Simulation summary

| crystal | symmetry | theory | colour parameter L* | a* value | b* | C*ab |
|---|---|---|---|---|---|---|
| Au4Cu | C2/m | DFT (r2SCAN) | 83 | 4 | 13 | 14 |
| AsPtSm | P63/mmc | DFT (r2SCAN) | 72 | 0.00 | 5 | 5 |
| C2Sc3 | R-3m | r²SCAN+rVV10 | 69 | 2 | 0.00 | 2 |
| Cr2RuTa3 | P4/mmm | DFT (r2SCAN) | 80 | -1 | 0.00 | 1 |
| C3Ti4Zn | P63/mmc | DFT (r2SCAN) | 73 | 0.00 | -3 | 3 |
| AgAuSe | P21 | r²SCAN+rVV10 | 66 | 1 | -3 | 3 |
| Au7Zn5 | C2/m | DFT (r2SCAN) | 88 | 1 | 5 | 5 |
| AuBi8Pt2 | C2/m | r²SCAN+rVV10 | 87 | 0.00 | 4 | 4 |
| BaMg2Si | P4/nmm | DFT (r2SCAN) | 77 | -2 | -2 | 3 |
| Ca4RhPt | C2/c | DFT (r2SCAN) | 77 | 0.00 | 9 | 9 |
| AuPd12Sn3 | P4/mmm | DFT (r2SCAN) | 83 | -1 | 2 | 2 |
| IrLaNi4 | Cmmm | DFT (r2SCAN) | 83 | 0.00 | 4 | 4 |
| BCa2InPd6 | C2/m | DFT (r2SCAN) | 81 | -1 | 2 | 2 |
| La4YAs5 | I4/m | r²SCAN+rVV10 | 64 | 3 | -1 | 3 |
| HfPd9Zr2 | P4/mmm | DFT (r2SCAN) | 83 | -1 | -5 | 5 |
| Sn12Sr3Y | P4/mmm | DFT (r2SCAN) | 92 | -1 | 4 | 4 |
| AlW5 | Cmmm | DFT (r2SCAN) | 81 | 1 | 1 | 2 |
| Nb3S6Sn | P6322 | DFT (r2SCAN) | 68 | 1 | 0.00 | 2 |
| LaMg4Pd2 | P42/mnm | DFT (r2SCAN) | 84 | -1 | 6 | 6 |
| NbNiRhRu | Pmmm | DFT (r2SCAN) | 85 | 0.00 | 2 | 2 |
| YbVO3 | P-1 | r²SCAN+U | 41 | 0.00 | -9 | 9 |
| Ca2GaP2Rh5 | P4/mbm | DFT (r2SCAN) | 77 | -3 | 4 | 4 |
| GaPtSm | Pnma | DFT (r2SCAN) | 75 | 5 | 5 | 7 |
| ReV | Pm-3m | DFT (r2SCAN) | 79 | -1 | 0.00 | 1 |
| GeMgPd4Zn2 | P4/mmm | DFT (r2SCAN) | 78 | 9 | 10 | 14 |
| B6Rh9Sr2 | P6/mmm | DFT (r2SCAN) | 76 | 0.00 | 10 | 10 |
| La5SbSe4 | Immm | r²SCAN+rVV10 | 53 | -7 | 2 | 7 |
| Ba2Ge4MgZn3 | P-4m2 | DFT (r2SCAN) | 74 | 1 | -6 | 6 |
| CuPd8Y3 | R3m | DFT (r2SCAN) | 80 | -2 | 1 | 3 |
| CoGeRuZn | F-43m | DFT (r2SCAN) | 78 | 2 | 7 | 7 |
| Al4CoSc | Pmma | DFT (r2SCAN) | 79 | 4 | 2 | 4 |
| CF2La6N3 | C2/m | DFT (r2SCAN) | 49 | 8 | 10 | 13 |